First-principles data

(001) face of silicon (2×1 structure, rest of the surface covered with H), gain peak (mostly the C-H stretch of CH bonded to C and Si) in the infrared difference spectrum (after less before, reacting groups only, field normal to the surface, 20 cm-1 line width) of the step C2H2(g) → C2H2* (at the two atoms of one dimer (bare Si and bare Si)), 2.4 nm² cell; r²SCAN+rVV10 (remark: not checked against measurements; this method's intensities are noisy on Si and Ge, and weak ones by twofold or more; the product may have lower forms); infrared intensity per cell of a single line as high as the gain peak 13 km/mol
a-SiO2 with 4.1 surface OH sites per nm², gain peak (mostly the O-H stretch of OH bonded to Si) in the infrared difference spectrum (after less before, reacting groups only, field normal to the surface, 20 cm-1 line width) of the step O-H* + O-SiMe2(NMe2)* → (O)2SiMe2* + HNMe2 (earlier: SiMe2(NMe2)2 binds at O-H and loses NMe2 as HNMe2), 1.5 nm² cell; r²SCAN+rVV10 (remark: not checked against measurements; one small patch, and a learned potential made the glass; the product may have lower forms); infrared intensity per cell of a single line as high as the gain peak 42 km/mol
β-Si3N4(0001) with 6.0 NH2 and 6.0 NH per nm², gain peak (mostly the antisymmetric deformation of CH3 bonded to Si) in the infrared difference spectrum (after less before, reacting groups only, field normal to the surface, 20 cm-1 line width) of the step N-H* + SiMe3Cl → N-SiMe2Cl* + CH4, 1.5 nm² cell; r²SCAN+rVV10 (remark: not checked against measurements; the product may have lower forms); infrared intensity per cell of a single line as high as the gain peak 5.4 km/mol
otherwise H-covered Ge(001)-2×1, with its top layer of Si, gain peak (mostly the Si-H stretch of SiH bonded to two Ge) in the infrared difference spectrum (after less before, reacting groups only, field normal to the surface, 20 cm-1 line width) of the step Cl* + H* → HCl(g) (with both atoms from the first of two neighbouring top atoms that aren't dimerised (SiH-Cl and SiH-H); each site atom also has an outer H), 2.6 nm² cell; r²SCAN+rVV10 (remark: not checked against measurements; this method's intensities are noisy on Si and Ge, and weak ones by twofold or more; the product may have lower forms); infrared intensity per cell of a single line as high as the gain peak 20 km/mol
hydroxyl-covered monoclinic HfO2(001) with 7.6 bridged OH groups per nm², gain peak (mostly the umbrella of CH3 bonded to Si) in the infrared difference spectrum (after less before, reacting groups only, field normal to the surface, 20 cm-1 line width) of the step O-H* + SiMe3(NMe2) → O-SiMe3* + HNMe2, 1.1 nm² cell; r²SCAN+rVV10 (remark: not checked against measurements; the product may have lower forms); infrared intensity per cell of a single line as high as the gain peak 19 km/mol